Calculated properties

Formula; Symmetry; System; Method; Remark; Result
Ta2W3Ru4; P-3m1; -; HSE06; -; volume per atom 15.5 A^3/atom
tetragonal FeCo2Al3; I4/mmm, #139; ordered I4/mmm structure with 67% unlike-atom pairs; GGA-PBEsol; -; "longitudinal wave speed cL in a polycrystal 7.694 km s⁻¹; S-wave velocity of the polycrystalline material 4.583 km s⁻¹; elastic-constant Debye temperature TD 673.3 K"
Rb2NbBr2I4; I4/mmm; -; r²SCAN; -; volume per atom 39.6 A^3/atom
hexagonal AgCuIn2; P-6m2, #187; -; HISS; doubtful; average vF 12.12 10⁵ m/s
hexagonal Cu6AlSn; P-6m2, #187; -; GGA-PBEsol; -; wavenumber of the lowest-lying optical phonon at the Brillouin zone centre (negative if imaginary) 100.1 cm⁻¹
monoclinic YScTi4Co2; Pm, #6; P = 2.5 GPa; GGA-PBEsol; -; volume per atom 16.7 A^3/atom
rhombohedral Na5InF8; R-3m, #166; initialized in the R-3m phase; r²SCAN; -; "onset energy of strong light absorption (abs. coeff. 10/μm) 7.405 eV; reflectivity R(λ = 589 nm) 2.056 %; index of refraction at 589 nm 1.335; k (589 nm) 0.000; index of refraction at 193 nm 1.466; k (193 nm) 0.068"
orthorhombic ordered Ga0.25Al0.75P; Pmm2, #25; ε_biax = +1.5% in the (100) plane, all other strains zero; GGA-PBEsol; -; static dielectric constant κ 11.3
tetragonal Nb3Se2; I4/mmm, #139; biaxial ε∥ = +3%, (001) plane; rev-vdW-DF2; -; "density of states within about 0.2 eV of the Fermi energy 0.506 states/eV per atom; E_strain 35.10 meV atom⁻¹; average in-plane stress (tensile positive) 9.334 GPa"
cubic Sr2UCdO6; Fm-3m, #225; -; r²SCAN; -; volume per atom 15.5 A^3/atom
Fe2Pt; P-3m1; at 20 GPa; HSE06; -; magnetic moment 2.29 Bohr magnetons per atom
rhombohedral Lu6MoO12; R-3; -3% uniaxial strain along [0001], other dimensions held; r²SCAN; -; calculated smallest direct gap 2.189 eV
cubic NaAg2AlF6; Fm-3m, #225; -; HSE06; -; volume per atom 12.8 A^3/atom
trigonal Au3AgIn2; P3m1, #156; -; optB88-vdW; doubtful: it includes the strain energy of another functional's geometry; formation energy from the elements 0.05 eV per atom
tetragonal Ti4NbCo5; P4/mmm, #123; biaxial ε∥ = -1.6%, (100) plane; GGA-PBEsol; -; average in-plane stress (tensile positive) -3.353 GPa
orthorhombic Ca2Ir2Pb; Immm, #71; -; r²SCAN; -; "ρ_calc 9.732 g/cm3; mean nearest-neighbor separation 2.767 Å; lattice constant a 4.314 Å; lattice constant b 5.934 Å; c lattice constant 8.954 Å; mean distance d_avg of the 4 nearest atoms from the Pb site 2.773 Å"